Crystal & Case & Theory & Remark & Potential energy V (zero for the slab at rest with the projectile far away) [eV] \\
\hline
monoclinic HfO₂(1̄11) after fluorination to a coverage of 18.3 F/nm² & one impact of a neutral 25 eV Ar atom, incident at 75° from the normal, on a line that passes 0.66 Å from F 1.8 Å above the top and 1.29 Å from F 1.0 Å above the top, slab at 0 K, at the moment of the greatest force on the projectile & PBEsol on r2SCAN geometries & not checked against measurements; one trajectory, not a mean & 4.93 \\
surface obtained by adding 13.5 F atoms per nm² to pristine Si(100) with tilted dimers in p(2×2) order & one impact of a neutral 25 eV H atom, perpendicular incidence, aimed 0.1 Å off the highest Si atom, path 1.30 Å from F (0.8 Å above the top) and 1.50 Å from F (0.6 Å above the top), substrate at 0 K, at maximum force on the projectile & PBEsol on r2SCAN geometries & not checked against measurements; the pseudopotentials make the closest collision's repulsion too low; one trajectory, not a mean & 23.97 \\